DFT-PBE predicts that Ti$_3$O (No. 149) (remark: doubtful: it includes the strain energy of another functional's geometry) has a ΔE$_f$ of -1.38 eV atom⁻¹.
DFT (LDA) gives Sc$_4$InAlN$_6$ (No. 12) (remark: doubtful: it includes the strain energy of another functional's geometry) a ΔE$_f$ of -1.73 eV atom⁻¹.
DFT-PBEsol predicts that In$_3$As$_2$Sb (No. 8) (Cm configuration, 50% heteroatomic pairs) has a ΔE$_f$ of -0.14 eV atom⁻¹.
DFT (LDA) gives In$_2$TeSe (No. 160) a ΔE$_f$ of -0.39 eV atom⁻¹.
DFT-r2SCAN gives SnGeSi$_2$O$_8$ (No. 35) (remark: doubtful: it includes the strain energy of another functional's geometry) a ΔE$_f$ of -2.31 eV atom⁻¹.
DFT (LDA) predicts that W$_4$CoNi (No. 166) (remark: doubtful: it includes the strain energy of another functional's geometry) has a ΔE$_f$ of 0.76 eV atom⁻¹.
PET-OMat-S (machine-learned potential) gives K2Mg2SbBi (P4mm) a ΔE$_f$ of -0.52 eV atom⁻¹.
DFT-PBE predicts that Ti$_3$GeO$_8$ (No. 8) (remark: doubtful: it includes the strain energy of another functional's geometry) has a ΔE$_f$ of -2.67 eV atom⁻¹.